cubic Cs2TlAsTe3(211) surface (P213) | r²SCAN+rVV10 | γ_surf 0.31 J/m²
monoclinic TlGeTe2(120) surface (P21/c) | DFT (r2SCAN) | γ_surf 0.15 J/m²
orthorhombic Si16BC14N(112) surface (Pmm2) | DFT (r2SCAN) (remark: may be polar) | γ_surf 3.05 J/m²
cubic NbRhGe(210) surface (F-43m) | r²SCAN+rVV10 | γ_surf 2.69 J/m²
tetragonal CaIn5Pb2(113) surface (P4/mmm) | DFT (r2SCAN) | γ_surf 0.41 J/m²
MgCuSb (I-4c2), (100) surface | r²SCAN+rVV10 (remark: may be polar) | γ_surf 0.82 J/m²
rhombohedral Sb2As2Te5S(10-17) surface (R3m) | r²SCAN+rVV10 (remark: perhaps lowered by a distortion) | γ_surf 0.35 J/m²
rhombohedral Bi6TeO12(14-50) surface (R-3) | DFT (r2SCAN) | γ_surf 0.31 J/m²
LiSr2Ge3 (Fddd), (001) surface | r²SCAN+rVV10 | γ_surf 1.00 J/m²
hexagonal W2ReC3(10-10) surface (P-62c) | DFT (PBEsol) | γ_surf 3.89 J/m²
monoclinic Hg2GaCl5(010) surface (P2/c) | r²SCAN+rVV10 | γ_surf 0.16 J/m²
monoclinic In2Ga3O7(001) surface (P21/m) | DFT (r2SCAN) | γ_surf 0.12 J/m²
orthorhombic AuBSe2(210) surface (Pna21) | DFT (r2SCAN) (remark: may be polar) | γ_surf 0.16 J/m²
tetragonal VMo4GeB2(001) surface (I4/mcm) | DFT (r2SCAN) | γ_surf 2.50 J/m²
Cr3Tc2C4 (R3m), (10-11) surface, no spin | DFT (r2SCAN) | γ_surf 2.95 J/m²
hexagonal Rh3Sn2Bi(30-31) surface (P6/mmm) | DFT (r2SCAN) (remark: perhaps lowered by a distortion) | γ_surf 1.16 J/m²
WMoO6 (R3), (11-23) surface | r²SCAN+U | γ_surf 0.67 J/m²
orthorhombic ZnGaO(BO3) (Pnma), (110) slab | DFT (r2SCAN) | γ_surf 0.93 J/m²
monoclinic CaNi3O5(12-1) surface (P21/m) | DFT (r2SCAN) | γ_surf 1.47 J/m²
AlSi2As (R3m), (01-18) surface | DFT (r2SCAN) (remark: may be polar) | γ_surf 1.12 J/m²
Fe8OsBe6Si9 (Cmmm), (401) surface, no spin | DFT (r2SCAN) | γ_surf 2.32 J/m²
rhombohedral La12Sc7Ga12SbO48(02-21) surface (R-3) | DFT (r2SCAN) | γ_surf 1.29 J/m²
hexagonal Y3Si5(11-20) surface | DFT (r2SCAN) | γ_surf 1.00 J/m²
rhombohedral Li4Ta3NbO12(10-14) surface (R3) | DFT (r2SCAN) | γ_surf 1.02 J/m²